r2SCAN meta-GGA run on amorphous InGaZnO4, O atom (bonded to 3 In and 1 Zn; 2.43 Å from the defect) at an O vacancy (charge 0; the missing O was bonded to 1 In and 3 Zn; nearest metals In at 1.5 Å, Zn at 2.0 Å, Zn at 2.1 Å, Zn at 2.2 Å and Ga at 3.9 Å) (remark: such values missed their lab check; a learned potential made the glass) finished: quadrupole coupling C_Q of ¹⁷O = -2.35 MHz, field-gradient asymmetry η = 0.67